Simulation summary

Crystal, Symmetry, Case, measured, Functional, Remark, Result
trigonal zinc silicon nitride, P3m1, +2% biaxial (0001) strain at constant perpendicular cell length, -, PBEsol+U, -, "hole mass (harmonic mean over directions) 0.676 m_e; energy relative to the unstrained cell 10.71 meV/atom; mean in-plane stress, positive in tension 8.629 GPa"
cubic strontium fluoride, -, +1.5% (110) biaxial strain, -, DFT-r2SCAN, doubtful, hole mass (harmonic mean over directions) 2.271 m_e
1T-tin disulfide, -, -1% (0001) biaxial strain, -, PBE+D3, -, "hole mass (harmonic mean over directions) 0.602 m_e; energy relative to the unstrained cell 2.215 meV/atom; mean in-plane stress, positive in tension -1.526 GPa"
BeZnS2, P3m1, -2% uniaxial strain along [0001], -, DFT (LDA), -, "hole mass (harmonic mean over directions) 0.562 m_e; energy relative to the unstrained cell 3.858 meV/atom; uniaxial stress, positive in tension -3.710 GPa"
cubic Br3HK4, Pm-3m, -, -, DFT-PBE, doubtful, hole mass (harmonic mean over directions) 8.486 m_e
rock salt lead selenide, -, "uniaxially strained by +4.5% along [001], zero transverse strain", "unstrained PbSe (halite, Fm-3m): hole mass 0.34 m_e", WC, -, "hole mass (harmonic mean over directions) 0.128 m_e; energy relative to the unstrained cell 21.42 meV/atom; uniaxial stress, positive in tension 4.750 GPa"
cubic AgBr4Na3, Pm-3m, -, -, r2SCAN+D3(BJ), doubtful, hole mass (harmonic mean over directions) 0.595 m_e
InB3N4, P-43m, -0.75% biaxial strain in the (001) plane, -, PBEsol+D3, doubtful, hole mass (harmonic mean over directions) 1.054 m_e
MgZnO2, R3m, -, -, DFT-PBEsol, doubtful, hole mass (harmonic mean over directions) 0.700 m_e
NaTlSe2, R-3m, -, -, DFT-r2SCAN, doubtful, hole mass (harmonic mean over directions) 0.716 m_e
B3N2As, I-4m2, -, -, DFT (LDA), -, hole mass (harmonic mean over directions) 0.409 m_e
rock salt strontium oxide, Fm-3m, -, "shear modulus 58.1 GPa (298 K), Young's modulus 143 GPa (cubic, polycrystal, 293 K, isotropic average from single-crystal data), C11 173 GPa, C12 43.5 GPa (rock salt, single crystal)", DFT-PBEsol, -, hole mass (harmonic mean over directions) 0.805 m_e; shear modulus (Hill average) 59.48 GPa; Young's modulus (Hill average) 147.3 GPa; elastic constant C11 185.6 GPa; elastic constant C12 47.96 GPa
layered LiO2Rh, -, -, -, DFT-PBEsol, doubtful, hole mass (harmonic mean over directions) 3.168 m_e
tetragonal ordered In0.5Al0.5P, P-4m2, +1.6% (100) biaxial strain, -, DFT-PBE, -, hole mass (harmonic mean over directions) 0.249 m_e
fluorite cadmium fluoride, -, under 10 GPa, "CdF2 (Fm-3m) at ambient pressure: shear modulus 33 GPa; CdF2 (fluorite, Fm-3m) at ambient pressure: C11 184 GPa (single crystal, 295 K), C12 66.2 GPa (single crystal, 295 K)", DFT-PBEsol, -, hole mass (harmonic mean over directions) 2.822 m_e; shear modulus (Hill average) 38.06 GPa; Young's modulus (Hill average) 105.6 GPa; elastic constant C11 232.6 GPa; elastic constant C12 118.9 GPa
Li2PtCl6, Fm-3m, -, -, DFT-r2SCAN, -, hole mass (harmonic mean over directions) 2.105 m_e
3C-gallium phosphide, -, -, hole mass 0.6 m_e (cubic), DFT-PBE, -, hole mass (harmonic mean over directions) 0.189 m_e
antifluorite rubidium selenide, -, -1.2% (001) biaxial strain, -, DFT-r2SCAN, doubtful, hole mass (harmonic mean over directions) 2.555 m_e
tetragonal LiN2P, I-42d, uniaxial [100] strain of +2%, -, DFT-r2SCAN, doubtful, hole mass (harmonic mean over directions) 1.155 m_e
tetragonal GeIn2MgN4, I-4, -, -, vdW-DF-cx, -, hole mass (harmonic mean over directions) 0.304 m_e
tetragonal ordered Sc0.5Al0.5N, P-4m2, constrained to the GaAlN2 lattice, -, DFT (LDA), -, hole mass (harmonic mean over directions) 1.551 m_e
B1 lithium fluoride, -, uniaxial [001] strain of +1.5%, -, DFT-PBE, doubtful, hole mass (harmonic mean over directions) 2.334 m_e
trigonal GaHSiSr, P3m1, +1% (0001) biaxial strain, -, DFT-PBEsol, doubtful: the gap is so narrow that the bands may be inverted, hole mass (harmonic mean over directions) 0.538 m_e
magnesite (magnesium carbonate), -, +1% biaxial (0001) strain at constant perpendicular cell length, -, DFT-PBEsol, -, "hole mass (harmonic mean over directions) 3.358 m_e; energy relative to the unstrained cell 1.534 meV/atom; mean in-plane stress, positive in tension 3.171 GPa"
cubic ordered Cs0.75Na0.25Cl, Pm-3m, -, -, DFT-PBEsol, doubtful, hole mass (harmonic mean over directions) 1.486 m_e
α-boron suboxide, -, -3% biaxial (0001) strain at constant perpendicular cell length, -, DFT-PBEsol, doubtful, hole mass (harmonic mean over directions) 0.554 m_e
zinc blende ZnSe, -, under 0.5 GPa, "ZnSe (zincblende, F-43m) at ambient pressure: hole mass 0.6 m_e (300 K)", DFT-PBEsol, -, hole mass (harmonic mean over directions) 0.222 m_e
trigonal AlBN2, P3m1, -, -, WC, -, hole mass (harmonic mean over directions) 0.831 m_e
antifluorite sodium sulfide, Fm-3m, -, -, mBJ, doubtful, hole mass (harmonic mean over directions) 1.931 m_e
tetragonal ordered AlAs0.5Sb0.5, P-4m2, -, -, DFT-PBEsol, -, hole mass (harmonic mean over directions) 0.185 m_e; shear modulus (Hill average) 33.17 GPa; Young's modulus (Hill average) 84.37 GPa; elastic constant C11 112.5 GPa; elastic constant C12 26.24 GPa
tetragonal Al2BGaN4, I-42m, +0.8% (100) biaxial strain, -, DFT-PBEsol, -, "hole mass (harmonic mean over directions) 0.585 m_e; shear modulus (Hill average) 145.5 GPa; Young's modulus (Hill average) 358.4 GPa; energy relative to the unstrained cell 1.206 meV/atom; mean in-plane stress, positive in tension 2.786 GPa"
tetragonal GaInLi2Te4, I-4, -, -, DFT-PBEsol, -, hole mass (harmonic mean over directions) 0.360 m_e; shear modulus (Hill average) 11.28 GPa; Young's modulus (Hill average) 29.80 GPa; highest zone-centre vibration of the computed cell 333.7 cm⁻¹; energy of mixing from LiGaTe2 and LiInTe2 in the I-42d structure 1.195 meV/atom; Poisson's ratio (Hill average) 0.321